Computed values

Q: What does MACE-MPA-0 (machine-learned potential) give for a niobium-on-yttrium substitution in AlB2-type yttrium diboride (#191) (1-in-18 replacement)?
A: The substitutional energy is -0.23 eV.

Task: estimate the r2SCAN meta-GGA result for an aluminum-on-gallium substitution in Sc4Rh2Ga (#166) (1-in-4 replacement).
Answer: substitutional energy 0.37 eV

Q: What does PET-OMat-S (machine-learned potential) give for a sulfur-on-nitrogen substitution in Nb2CN (#36) (1-in-8 replacement)?
A: The substitutional energy is 0.92 eV.

Q: What does rVV10 give for a potassium-on-lithium substitution in LiO8 (#2) (1-in-4 replacement)?
A: The substitutional energy is -0.01 eV.

Task: estimate the HSE06 hybrid DFT result for an arsenic-on-tin substitution (site 5 of 6) in Sn3Ge3Si (#8) (1-in-18 replacement).
Answer: substitutional energy 0.60 eV

Task: estimate the r2SCAN meta-GGA result for a hafnium-on-titanium substitution in TiNb4WC4 (#2) (1-in-4 replacement).
Answer: substitutional energy 0.25 eV

Task: estimate the HSE06 hybrid DFT result for a bismuth-on-antimony substitution in CdSbP (#5) (1-in-8 replacement).
Answer: substitutional energy 0.26 eV

Task: estimate the DFT (PBEsol) result for a platinum-on-zirconium substitution in scheelite zirconium germanate (1-in-4 replacement).
Answer: substitutional energy 11.07 eV

Task: estimate the HSE06 hybrid DFT result for an aluminum-on-zinc substitution (site 2 of 3) in CaMg2Zn9 (#12) (1-in-27 replacement).
Answer: substitutional energy 0.24 eV

Q: What does SevenNet-l3i5 (machine-learned potential) give for Ge substituting for Bi (4-fold site) in Ba2Pd4SbBi3 (C222) (1 in 9)?
A: The substitutional energy is -0.14 eV.

Task: estimate the DFT-LDA result for a bromine-on-tellurium substitution (5-fold site) in Sc4Te4Se (#12) (1-in-12 replacement) (remark: doubtful: it includes the strain energy of another functional's geometry).
Answer: substitutional energy -0.48 eV

Q: What does HSE06 hybrid DFT give for an indium-on-gold substitution in Mg3Au (#185) (1-in-6 replacement)?
A: The substitutional energy is 1.28 eV.

Task: estimate the SCAN+rVV10 result for a germanium-on-tin substitution (6-fold site) in CaSn2O4 (#74) (1-in-8 replacement) (remark: doubtful: it includes the strain energy of another functional's geometry).
Answer: substitutional energy 0.06 eV

Q: What does PET-OMat-S (machine-learned potential) give for a bromine-on-boron substitution (site 4 of 4) in B3Si (#74) (1-in-48 replacement)?
A: The substitutional energy is 6.47 eV.

Q: What does PET-OMat-S (machine-learned potential) give for a lead-on-indium substitution in Cd2In3AlO8 (#166) (1-in-6 replacement)?
A: The substitutional energy is 2.30 eV.

Q: What does PET-OMat-S (machine-learned potential) give for a bismuth-on-tin substitution in MgSc6SnN8 (#111) (1-in-4 replacement)?
A: The substitutional energy is 2.24 eV.

Task: estimate the DFT (PBEsol) result for a nickel-on-palladium substitution in Zr3PtPd2Al3 (#157) (1-in-6 replacement).
Answer: substitutional energy 0.37 eV

Task: estimate the DFT (PBEsol) result for Bi substituting for Sb in MgAgSb (I-4c2) (1 in 8).
Answer: substitutional energy 0.31 eV

Q: What does r²SCAN+rVV10 give for a bromine-on-chlorine substitution (site 1 of 3) in tungsten tetrachloride (#12) (1-in-24 replacement)?
A: The substitutional energy is 0.41 eV.

Task: estimate the r2SCAN meta-GGA result for a zinc-on-scandium substitution in scheelite-type scandium vanadate (1-in-10 replacement).
Answer: substitutional energy 8.39 eV

Task: estimate the DFT (PBEsol) result for a silver-on-gold substitution (4-fold site) in BaAu3Ge (#12) (1-in-18 replacement).
Answer: substitutional energy 0.25 eV

Q: What does MACE-MPA-0 (machine-learned potential) give for a tantalum-on-zirconium substitution (site 3 of 3) in Zr5Ru6Al (#12) (1-in-10 replacement)?
A: The substitutional energy is 0.37 eV.

Q: What does r2SCAN meta-GGA give for an indium-on-silicon substitution in Cd4SiSe6 (#9) (1-in-4 replacement)?
A: The substitutional energy is 1.54 eV.

Q: What does r²SCAN+rVV10 give for a zirconium-on-hafnium substitution in Ba2HfSe4 (#11) (1-in-4 replacement)?
A: The substitutional energy is -0.04 eV.